Crystal & Space group & System & Method & Remark & Result \\
\hline
L21 LuAu$_2$In & - & r2SCAN-optimized geometry & r2SCAN + spin-orbit coupling + Boltzmann transport with a constant mean free path & the same calculation in r2SCAN missed its lab check; the mean Hall coefficient's sign depends on the scattering that is assumed & normal Hall coefficient at 295 K (low field, negative for n-type conduction) -0.746 ×10⁻¹⁰ m³/C \\
reaction NH* → H* + N* on Si/Ti-terminated C54-TiSi2(131) (axes a < b < c) & - & - & RPBE//rev-vdW-DF2 & not checked against measurements & ΔE$_{rxn}$ (species adsorbed separately) 0.31 eV \\
ZrO$_2$:(La,Ta) in the polar Pca2₁ phase, on 3.12% and 3.12% of cation sites respectively & - & stress-free, one Zr$_{30}$LaTaO$_{64}$ SQS, homogeneous ferroelectric reversal, oxygen shifting across the cation planes via the Pbcm phase & r2SCAN+rVV10 & - & average anion displacement relative to the cations 0.705 angstrom; Z* of an anion averaged over its travel -2.03 e \\
bare Ru(0001) surface & - & reaction RuO4 → RuO3* + O* at a full inhibitor layer of CF3COOH (bound by CF3COOH → C2O2F3* + ½ H2; 6.3 per nm²), less one molecule per cell,, surface cell area 1.57 nm² & optB88-vdW//r2SCAN+rVV10 & not checked against measurements; the inhibitors move aside, over an unknown barrier & reaction energy from the separated reactants to the adsorbed products -4.18 eV \\
polar orthorhombic (Pca21) ZrO2 with Al on 6.25% of the cation sites and Ta on 6.25% of the cation sites & - & stress-free, one quasi-random Zr28Al2Ta2O64 cell, single domain, axis 1 the long one and 3 along the polarization as counted from fluorite & DFT (LDA) & not checked against measurements & d$_{33}$ -3.2 pm/V; d$_{31}$ -2.7 pm/V; d$_{32}$ -2.8 pm/V; d$_{15}$ -3.2 pm/V; d$_{24}$ 11.0 pm/V; thin-film piezoelectric coefficient d33,f along c, substrate-clamped -4.98 pm/V \\
the aqueous oxidation of the Ge-H bond of Ge(SiH3)2F-H (a cluster model of SiGe) by H2O2 & - & 3 further explicit waters, etchant at 1 mol/L, multistep oxidation & ωB97M-V/SMD//B3LYP-D4 & this method missed its lab check; probably too high, as this functional overestimates saddles with a long O-O bond & electronic energy of the second transition state relative to the separated reactants (Ge-O forms, H-O forms, Ge-H breaks and O-O breaks) 94.5 kJ/mol \\
free-standing (110) film of 5 cation layers cut from zinc blende (F-43m) AlN & - & indices defined for lattice constants 4.4, 4.4, 4.4 Å, nothing adsorbed & r2SCAN+rVV10 & not checked against measurements & mean interplanar spacing of cation planes 1 and 2 over both film surfaces, indexed from each surface inwards 1.310 angstrom; mean interplanar spacing of cation planes 2 and 3 over both film surfaces, indexed from each surface inwards 1.586 angstrom \\
SiBr$_2$CH$_3$ adsorbed on the Si-terminated (112) surface of tetragonal MoSi$_2$ & - & - & r2SCAN+rVV10//rev-vdW-DF2 & the same calculation in rev-vdW-DF2 missed its lab check; some starts fell apart, so it may be short-lived & E$_f$ (vs. CH$_4$(g), SiH$_4$(g), HBr(g), H$_2$(g)) -2.75 eV \\
amorphous Ga-Zn-O with Ga:Zn = 1:1 & - & Zn atom (bonded to 4 O; 2.80 Å from the defect) at interstitial H (charge -1; as a hydroxyl; nearest metals Ga at 2.3 Å, Zn at 2.5 Å, Zn at 2.8 Å, Zn at 2.9 Å and Zn at 3.0 Å) & DFT (r2SCAN) & such values missed their lab check; a learned potential made the glass; metals trap two of the electrons, and in HSE06 such forms are almost never as stable as charge +1; includes a lasting rearrangement of the glass & ⁶⁷Zn quadrupolar coupling constant C_Q 22.1 MHz; asymmetry parameter η of the electric field gradient tensor 0.20 \\
clean TiN(100) surface & - & C atom (bonded to 2 H, C and Ru; one of 2 alike) of intact adsorbed tricarbonyl(2,3-dimethylbutadiene)ruthenium, θ = 0.86 nm⁻² & r2SCAN+rVV10 & - & length of the C–H bond 1.08 angstrom; C–C bond length 1.43 angstrom; length of the C–Ru bond 2.24 angstrom; height above the topmost non-hydrogen atom of the adsorbate-free surface 4.9 angstrom \\
decomposition C$_2$H$_4$* → CH$_2$CH* + H* over Al-terminated γ-TiAl(110) & - & - & harmonic transition-state theory on optB88-vdW//rev-vdW-DF2 & the same calculation in rev-vdW-DF2 missed its lab check on barriers & decadic logarithm of the forward rate coefficient in s⁻¹ at 200 °C 10.3; decadic logarithm of the forward rate coefficient in s⁻¹ at 300 °C 10.8; decadic logarithm of the forward rate coefficient in s⁻¹ at 400 °C 11.1; log10 k$_b$ (s⁻¹ per site, unit coverages) at 300 °C 3.3; log10 of the reactive uptake coefficient per gas-surface collision at T = 300 °C -4.3 \\
F solute at the Σ7(321)[$\bar{1}$11] STGB of fcc Rh & - & most favorable interstitial site, 1 solute per 0.81 nm² of boundary & DFT (r2SCAN) & this method missed its lab check & segregation energy relative to a substitutional site in bulk Rh (negative = favorable segregation) -0.73 eV \\
EtOH adsorbed on β-Si3N4(0001) with 6.0 F and 6.0 NH per nm² & - & molecular adsorption, coverage 0.67 nm⁻² & ωB97M-V//r2SCAN+rVV10 & not checked against measurements & adsorption energy, defined as E(adsorbate/surface) − E(surface) − E(free adsorbate) -0.58 eV \\
aqueous [Fe(C$_3$H$_4$N$_2$)(OH)(H$_2$O)$_4$]⁺ ion & - & octahedral, quintet, ligand bound by 1 ring N, protonated at ring N; ligand, in any protonation state: pyrazole & B3LYP-D4/C-PCM with no outer waters & - & Fe–N(ring) bond length 2.183 angstrom; Fe–O(hydroxo) bond length 1.970 angstrom; shortest Fe–O$_w$ bond distance 2.215 angstrom; longest Fe–O(aqua) distance 2.233 angstrom \\
amorphous In-Ga-O with In:Ga = 1:1 & - & Ga atom (neighbours O at 1.84, 1.85 and 1.85 Å; H at 1.61 Å; nearest metal Ga at 3.02 Å; 1.61 Å from the defect) at an O vacancy holding two H (charge 0; as two H on metals; the missing O was bonded to 2 In and 1 Ga; nearest metals Ga at 1.9 Å, In at 2.1 Å, In at 2.2 Å, Ga at 3.6 Å and In at 3.7 Å) & r2SCAN ΔSCF & not checked against measurements; a learned potential made the glass & Ga 2p XPS binding energy shift vs. the mean over Ga atoms in the defect-free film 0.00 eV \\
Ca⁺ production from gas-phase CaH⁺ by loss of atomic hydrogen & - & - & ωB97M-V//ωB97X-D3(BJ) & not checked against measurements & ΔE$_{diss}$(0 K) 2.28 eV \\
the aqueous cleavage of the Si-Ge bond of SiH(SiH3)2-GeH3 (a cluster model of SiGe) by OH⁻ & - & 3 further explicit waters, etchant at 1 mol/L, associative path & LC-ωPBE-D3(BJ)/SMD//B3LYP-D4 & this method missed its lab check & Gibbs free energy of the reactant complex relative to the separated reactants at 25 °C 32.8 kJ mol⁻¹; relative Gibbs energy of TS1 (Si-O formation, 25 °C, separated reactants taken as zero) 61.4 kJ mol⁻¹; free energy of intermediate 1 (adduct) at 25 °C with respect to the separated reactants 42.8 kJ mol⁻¹; free energy of the second transition state (Si–Ge bond breaking) relative to the isolated reactants at 25 °C 79.4 kJ mol⁻¹; Gibbs free energy of the second intermediate (bond cleaved, new group on the central atom) relative to the separated reactants at 25 °C 37.9 kJ mol⁻¹; Gibbs free energy of TS3 (H transfer) relative to the separated reactants at 25 °C 52.5 kJ mol⁻¹ \\
surface reaction WOCl$_4$(ads) + SiH$_3$(ads) → WOCl$_3$(ads) + SiH$_3$Cl(ads) on W(110) & - & - & harmonic transition-state theory on r2SCAN+rVV10//rev-vdW-DF2 & the same calculation in rev-vdW-DF2 missed its lab check on barriers & log10 of the forward rate constant in s⁻¹ at 200 °C, per site at unit coverages 4.7; log10 of the forward rate constant in s⁻¹ at 300 °C, per site at unit coverages 6.1; log10 of the forward rate constant in s⁻¹ at 400 °C, per site at unit coverages 7.1; log10 k$_b$ (s⁻¹ per site, unit coverages) at 300 °C 2.1 \\
the reaction SiClI2* → SiI2* + Cl* on Si-terminated CoSi2(111) & - & - & harmonic transition-state theory on r2SCAN+rVV10//rev-vdW-DF2 & the same calculation in rev-vdW-DF2 missed its lab check on barriers & decadic logarithm of the forward rate coefficient in s⁻¹ at 200 °C 9.7; decadic logarithm of the forward rate coefficient in s⁻¹ at 300 °C 10.3; decadic logarithm of the forward rate coefficient in s⁻¹ at 400 °C 10.6; log10 k$_b$ (s⁻¹ per site, unit coverages) at 300 °C 8.6 \\
cubic Ir & Fm$\bar{3}$m, no. 225 & γ-line for a rigid shift of 1/2[1$\bar{1}$0] on the (110) plane & DFT (r2SCAN) & not checked against measurements & unstable SFE with out-of-plane relaxation only 1421 mJ/m²; normalized displacement at the GSFE curve maximum, with atoms relaxed only normal to the fault plane 0.5; ideal shear strength (atoms relaxed only normal to the slip plane) 21.26 GPa \\
cubic Ta & Im$\bar{3}$m, no. 229 & under uniaxial strain perpendicular to (110), in-plane lattice parameters fixed & DFT (r2SCAN) & - & spacing of the Ta-Ta neighbours stretched most by the load at 0% strain in tension 2.860 angstrom; spacing of the Ta-Ta neighbours stretched most by the load at 1.2% strain in tension 2.883 angstrom; spacing of the Ta-Ta neighbours stretched most by the load at 3% strain in tension 2.918 angstrom; spacing of the Ta-Ta neighbours stretched most by the load at 6% strain in tension 2.976 angstrom \\
O-doped wurtzite Al$_{0.67}$Sc$_{0.33}$N with O on 12.5% of anion sites and charge-compensating vacancies on 4.17% of cation sites & - & 0 GPa, Al$_{30}$Sc$_{16}$N$_{42}$O$_6$ quasirandom supercell, single configuration & DFT (LDA) & - & v$_L$ along c at constant D 8.20 km/s \\
amorphous Ga-Zn-O with Ga:Zn = 5:1 & - & Ga atom (neighbours O at 1.86, 1.86, 1.88 and 1.89 Å; nearest metal Ga at 3.09 Å; 4.24 Å from the defect) at an O vacancy (charge +1; the missing O was bonded to 2 Ga and 2 Zn; nearest metals Ga at 1.8 Å, Zn at 2.0 Å, Zn at 2.2 Å, Ga at 2.3 Å and Ga at 3.2 Å) & DFT (r2SCAN) & not checked against measurements; a learned potential made the glass; this method's Ga and In couplings were 30 to 70% too small in two measured radicals; the isotropic part lacks core polarization; this form is never the stable one in HSE06 & isotropic average Tr(A)/3 of the ⁶⁹Ga hyperfine tensor 86.2 MHz; smallest-magnitude principal component of the ⁶⁹Ga HFC tensor 84.1 MHz; ⁶⁹Ga hyperfine principal value (intermediate in magnitude) 84.3 MHz; largest-magnitude principal value of the ⁶⁹Ga hyperfine tensor 90.2 MHz \\
perovskite-phase SrTiO$_3$ & - & (111) film clamped to the lattice of SrIrO3, space group Cc, pseudocubic axes a ≤ b ≤ c & PBEsol on r2SCAN+rVV10 geometries & this method missed its lab check & high-frequency dielectric constant along a 6.07; ε$_∞$ (E ∥ b) 6.11; c-axis electronic dielectric constant 6.11 \\